Computed values

rev-vdW-DF2 run on clean, 2×1-reconstructed (001) face of silicon, band of the torsion of SiH2 bonded to Si (mixed with the motion of the slab's own bonds; the lower in wavenumber of 2 such; one mode per cell) at the reacting site after the step Si2H6(g) → Si2H5* + H* (at the two atoms of one dimer (bare Si and bare Ge)), A_cell = 2.4 nm² (remark: the product may have lower forms; less sure, as it couples to atoms that were held) finished: harmonic normal-mode frequency = 302 cm^-1
PBEsol run on α-cristobalite SiO2(101) with 4.9 single silanols per nm², band of the twist of CH2 bonded to C and Si (mixed with the rock of CH3 bonded to C; the lower in wavenumber of 2 such; one mode per cell) at the reacting site after the step O-H* + Si(nPr)(OMe)3 → O-Si(nPr)(OMe)2* + MeOH, 1.6 nm² cell (remark: such values missed their lab check in r2SCAN+rVV10; the product may have lower forms) finished: harmonic normal-mode frequency = 978 cm^-1